Simulation summary

formula	space group	functional	remark	ΔH_f [eV/atom]
Be₂Cd₂SeTe₃	Amm2, no. 38	MACE-MPA-0+D3(BJ) (machine-learned potential)	-	-0.33
Sn₃ZrSe₈	P3̄m1, no. 164	HSE06	doubtful: it includes the strain energy of another functional's geometry	-0.67
BiScS3	P21/m	r²SCAN	-	-1.30
SrAuZn2Sn	I4mm	vdW-DF-C09	-	-0.42
Ba2Mg	I4/mmm	PBEsol	-	-0.04
CsRbNa₂ZrTiO₆	Amm2, no. 38	PBEsol	-	-2.50
Sc₃Ir₂Ag	Cmmm, no. 65	r²SCAN	-	-0.85
BiScO₃	R3c, no. 161	PBEsol	-	-2.43